{"formula": "Si(100)-(2×1) surface with all dimers doubly occupied by Cl (one per dimer atom)", "case": "recoil ejection of SiCl from the surface, 1.18 nm² cell, 0 K, one simulation of a 9.525 eV kick along the outward normal to the whole SiCl unit, which is anchored by 3 Si-Si bonds and whose Si sits 1.94 Å below the top atom", "xc": "r2SCAN molecular dynamics", "greatest force pulling the SiCl back [eV/Å]": 4.80, "rise of the SiCl at the greatest force [Å]": 1.17, "angle of its flight from the normal (as the SiCl comes clear) [degrees]": 31, "kinetic energy of its lateral motion (as the SiCl comes clear) [eV]": 0.18, "kinetic energy of its rotation and vibration (as the SiCl comes clear) [eV]": 0.52, "kinetic energy of the slab (as the SiCl comes clear) [eV]": 1.09}